Within r2SCAN, the C-O interstitial pair in molybdenum (Mo) (space group #229) (108-site supercell) (remark: not checked against measurements; the interaction reaches far, so further shells and periodic images may matter; only an order of magnitude, with no vibrational entropy) is found to have a log10 of the equilibrium pairing constant (the pairs' concentration over the product of the lone atoms', all per host atom, in dilute solution at 100 °C) of 6.9 and a log10 of the equilibrium pairing constant (the pairs' concentration over the product of the lone atoms', all per host atom, in dilute solution at 400 °C) of 4.2.

The defect pair of arsenic and off-center fluorine, each replacing one silicon atom, in nickel monosilicide (NiSi) (space group #62) (MnP type structure, 96-site supercell) was studied in PBEsol on rescaled r2SCAN geometries (remark: not checked against measurements; may include binding to the vacancy beside F; the interaction reaches far, so further shells and periodic images may matter; only an order of magnitude, with no vibrational entropy), where its log10 of the equilibrium pairing constant (the pairs' concentration over the product of the lone atoms', all per host atom, in dilute solution at 100 °C) equals 4.6 and its log10 of the equilibrium pairing constant (the pairs' concentration over the product of the lone atoms', all per host atom, in dilute solution at 400 °C) equals 2.9.

The defect pair of manganese and off-center fluorine, each replacing one aluminum atom, in aluminium (Al) (space group #225) (108-site supercell) was studied in PBEsol on rescaled r2SCAN geometries (remark: not checked against measurements; may include binding to the vacancy beside F; may not be converged with the k-mesh; only an order of magnitude, with no vibrational entropy), where its log10 of the equilibrium pairing constant (the pairs' concentration over the product of the lone atoms', all per host atom, in dilute solution at 100 °C) equals 1.9 and its log10 of the equilibrium pairing constant (the pairs' concentration over the product of the lone atoms', all per host atom, in dilute solution at 400 °C) equals 1.5.

Within RPBE on rescaled r2SCAN geometries, the Mn_Ir-H_i pair in iridium (Ir) (space group #225) (108-site supercell) (remark: not checked against measurements; only an order of magnitude, with no vibrational entropy) is found to have a log10 of the equilibrium pairing constant (the pairs' concentration over the product of the lone atoms', all per host atom, in dilute solution at 100 °C) of 2.8 and a log10 of the equilibrium pairing constant (the pairs' concentration over the product of the lone atoms', all per host atom, in dilute solution at 400 °C) of 2.1.